Simulation summary

Compound	Symmetry	Case	Method	Remark	Result
Ru3Mo3Ni2	P4mm	-	LDA	-	E$_{form}$ 0.05 eV/atom
trigonal CsTlTaCl$_6$	P3m1	-1.5% (0001) biaxial strain	r²SCAN	-	relative change in the (0001) interplanar spacing 0.867 %
SnGeSi6	I-4	+1.2% biaxial strain in the (100) plane	PBEsol	doubtful: the gap is so narrow that the bands may be inverted	hole effective mass m$_h$* harmonically averaged over directions 0.171 mₑ
Sr2HfNiO6	P4/mmm	-1.5% biaxial strain in the (110) plane	PBEsol	-	total magnetic moment per atom 0.01 Bohr magnetons per atom
orthorhombic LaLu$_2$TaO$_7$	Cmcm	+1.5% (001) biaxial strain	PBEsol	-	E$_{onset}$ (α = 10 μm⁻¹) 4.170 eV; reflectivity R(λ = 589 nm) 15.86 %; n at 589 nm 2.324; k (589 nm) 0.000; n at 193 nm 2.223; k (193 nm) 0.962
Ti3Co2RuSi3	Amm2	-	PBEsol	doubtful: the average over energy may be far from the value at the Fermi level itself, and can even change the other way	electronic density of states near the Fermi level (within about 0.2 eV) 0.624 states/eV per atom
monoclinic HfTi$_2$PdNi$_3$P$_4$	Pm	-2% (001) biaxial strain	HSE06	-	cell volume per atom 13.7 Å^3/atom
PbHgSe2	Amm2	at 4 GPa	SCAN	-	electronic density of states near the Fermi level (within about 0.2 eV) 0.276 states/eV per atom; average Fermi velocity 4.855 10⁵ m/s
tetragonal Pb$_2$HgSeTe$_2$	I4/mmm	-	HSE06	-	calculated electronic band gap 0.00 eV
tetragonal LaCoPb	P4/nmm	-	r²SCAN	-	calculated electronic band gap 0.00 eV
tetragonal Co$_4$Pt$_5$Zn	P4/mmm	-	r²SCAN	-	electronic density of states near the Fermi level (within about 0.2 eV) 0.655 states/eV per atom; spin polarization around the Fermi energy -58.38 %; largest local spin magnetic moment μ$_{spin}$ 2.207 Bohr magnetons; μ$_{orb}$ of the most magnetic element 0.109 Bohr magnetons
cubic K$_2$TaBr$_6$	Fm$\bar{3}$m	-	PBEsol	-	electronic density of states near the Fermi level (within about 0.2 eV) 0.871 states/eV per atom